Calculated properties

Crystal & Case & Theory & Remark & Activation barrier from the adsorbed reactant [eV] \\
\hline
transfer of the cyclo-C(CHCH$_{3}$)CHCHCHCHCH ligand from the Mo adatom of Mo(cyclo-C(CHCH$_{3}$)CHCHCHCHCH)* to the Mo(110) surface & - & optB88-vdW//rev-vdW-DF2 & the same calculation in rev-vdW-DF2 missed its lab check; close to its periodic image, so may depend on the cell's size & 0.49 \\
reaction RuCp(CO)2* → RuCp(CO)* + CO* on Ru(0001) & - & rev-vdW-DF2 & this method missed its lab check & 0.31 \\
reaction Rh(cod)(Cp)* → Rh(cod)* + (Cp)* on Rh(111) precovered with 10.2 H per nm² & 1.57 nm² cell, cod: 1,5-cyclooctadiene & RPBE//rev-vdW-DF2 & the saddle is mainly another motion than the bond's breaking; the reactant is unbound in this method, so this means little & 0.79 \\
the reaction SiBrCl2* → SiCl2* + Br* on Si/Ti-terminated C54-TiSi2(131) (axes a < b < c) & - & r²SCAN+rVV10//rev-vdW-DF2 & the same calculation in rev-vdW-DF2 missed its lab check & 0.05 \\
CH$_{3}$NHC* → CH$_{3}$NC* + H* on Ir(111) & - & optB88-vdW//rev-vdW-DF2 & the same calculation in rev-vdW-DF2 missed its lab check & 1.35 \\